DFT results

When CoGe (P6/mmm) is calculated with HSEsol, the density of states within about 0.2 eV of the Fermi energy is 0.223 states/eV per atom.
We ran HSE06 on ScSi4TiZr4 (P4/m) and found that its bulk modulus is 140 GPa.